Simulation summary

We ran LDA on a neutral V_Zr center (site 2 of 2) in HfZr3O8 in Amm2, No. 38 (24-atom cell, from the pure elements) (remark: doubtful: it includes the strain energy of another functional's geometry) and found that its formation energy is 17.45 eV.
We ran MACE-MPA-0 (machine-learned potential) on a neutral Be_P center in K4BePAs in R3m, No. 160 (28-atom cell, from the pure elements) and found that its formation energy is 4.18 eV.
When a neutral S vacancy (6-fold site) in GeSb2S2Te2 in R3m (28-atom cell, from the pure elements) is calculated with MACE-MPA-0 (machine-learned potential) (remark: doubtful: it includes the strain energy of another functional's geometry), the formation energy is 0.95 eV.
We ran PBE on a neutral N_i center in TaNbC2 in R-3m, No. 166 (28-atom cell, from the pure elements) (remark: doubtful: it includes the strain energy of another functional's geometry) and found that its formation energy is 3.98 eV.
We ran PBE on a neutral V_Sn center in SnSi3Ge4 in Amm2, No. 38 (32-atom cell, from the pure elements) (remark: doubtful: it includes the strain energy of another functional's geometry) and found that its formation energy is 1.15 eV.
When a neutral V_O center (4-fold site) in hexagonal La2O3 (30-atom cell, O-rich) is calculated with PBEsol, the formation energy is 6.67 eV.
When a neutral W_Mo center in Ti2MoWH2 in Cm, No. 8 (24-atom cell, from the pure elements) is calculated with PBEsol, the formation energy is 0.11 eV.
We ran LDA on a neutral Sn vacancy (site 4 of 4) in SiSn in P1 (32-atom cell, Si-rich) and found that its formation energy is 1.25 eV.
When a neutral Rh-on-Pt antisite in RhCoPtAl3 in P4mm (24-atom cell, from the pure elements) is calculated with PET-OMat-S (machine-learned potential), the formation energy is -0.29 eV.
We ran PET-MAD-S 1.6 (machine-learned potential) on a neutral Si vacancy (site 4 of 6) in HfZrTi2Si8 in Amm2 (36-atom cell, from the pure elements) and found that its formation energy is 1.61 eV.
When a neutral V_Sb center in Na4RuPtSb4 in P-1, No. 2 (30-atom cell, from the pure elements) is calculated with PET-OMAD-S (machine-learned potential), the formation energy is 1.38 eV.
When a neutral Ir interstitial in fcc Ir in Fm-3m (27-atom cell, from the pure elements) is calculated with PET-OMAD-S (machine-learned potential), the formation energy is 11.98 eV.
We ran r2SCAN on a neutral V_Al center in Sc2AlN3 in P-3m1, No. 164 (48-atom cell, from the pure elements) (remark: doubtful: it includes the strain energy of another functional's geometry) and found that its formation energy is 8.54 eV.
When a neutral Sn vacancy (next to 1 Si and 3 Sn) in Sn7Si in P-43m (32-atom cell, Sn-rich) is calculated with PBE, the formation energy is 1.43 eV.
We ran SevenNet-0 (machine-learned potential) on a neutral N_i center in BN in F-43m, No. 216 (32-atom cell, B-rich) and found that its formation energy is 9.03 eV.
When a neutral Sc vacancy (site 1 of 2) in Sc2GaAl3N6 in Cm (36-atom cell, from the pure elements) is calculated with SevenNet-0+D3(BJ) (machine-learned potential), the formation energy is 9.51 eV.
When a neutral V_Mo center in Nb2MoSi6 in C222, No. 21 (36-atom cell, from the pure elements) is calculated with PET-MAD-S 1.6 (machine-learned potential), the formation energy is 3.47 eV.
When a neutral Sr vacancy in SrCd2PSb in P3m1 (30-atom cell, from the pure elements) is calculated with PET-OMat-S (machine-learned potential), the formation energy is 3.37 eV.
We ran PBE on a neutral V_C center (site 3 of 4) in MoSi3C4 in P3m1, No. 156 (32-atom cell, from the pure elements) and found that its formation energy is 0.90 eV.
When a neutral Al_In center (site 1 of 2) in Sc2In2AlN5 in R3m, No. 160 (40-atom cell, from the pure elements) is calculated with PET-OMat-S (machine-learned potential), the formation energy is -2.27 eV.
When a neutral V_Sn center in ZrTiSn2S8 in C2/m, No. 12 (24-atom cell, from the pure elements) is calculated with MACE-MPA-0 (machine-learned potential), the formation energy is 2.39 eV.
When a neutral V_O center (site 2 of 6) in CaZn5O6 in P3m1, No. 156 (36-atom cell, from the pure elements) is calculated with PBEsol+D3(BJ) (remark: doubtful: it includes the strain energy of another functional's geometry), the formation energy is 4.71 eV.
We ran r²SCAN+rVV10 on a neutral Si_Ge center (site 2 of 2) in Ge2SiN4 in Cc, No. 9 (28-atom cell, from the pure elements) (remark: doubtful: it includes the strain energy of another functional's geometry) and found that its formation energy is -2.47 eV.
When a neutral Bi_i center in Ge2BiSbTe5 in P1, No. 1 (36-atom cell, from the pure elements) is calculated with BLYP (remark: doubtful: it includes the strain energy of another functional's geometry), the formation energy is 1.60 eV.
When a neutral Mg_Ti center in Mg2TiSiO6 in R3, No. 146 (40-atom cell, from the pure elements) is calculated with RPBE (remark: doubtful: it includes the strain energy of another functional's geometry), the formation energy is 6.40 eV.
When a neutral O vacancy (next to 2 Hf and 1 Sn) in HfSnO4 in Cmmm (24-atom cell, from the pure elements) is calculated with MACE-MPA-0 (machine-learned potential), the formation energy is 4.96 eV.
When a neutral V_Ge center in Si7Ge in Cm, No. 8 (32-atom cell, Ge-rich) is calculated with vdW-DF-C09 (remark: doubtful: it includes the strain energy of another functional's geometry), the formation energy is 2.70 eV.
We ran PBE+D3(BJ) on a neutral V_W center (site 2 of 3) in W2S3Se in P-6m2, No. 187 (36-atom cell, from the pure elements) and found that its formation energy is 5.28 eV.
We ran PET-OMat-S (machine-learned potential) on a neutral V_Na center (site 2 of 2) in NaAgCl2 in P2/m, No. 10 (24-atom cell, from the pure elements) and found that its formation energy is 3.44 eV.
We ran PBEsol on a neutral V_Cl center (3-fold site) in BaCl2 in Pnma, No. 62 (24-atom cell, Cl-rich) and found that its formation energy is 4.40 eV.
When a neutral Y-on-Al antisite in YAl2 in Fd-3m (24-atom cell, Al-rich) is calculated with WC (remark: doubtful: it includes the strain energy of another functional's geometry), the formation energy is 3.38 eV.
When a neutral V_Sn center in SnPtS2Se2 in P2/m, No. 10 (24-atom cell, from the pure elements) is calculated with PBE+D3(BJ), the formation energy is 3.97 eV.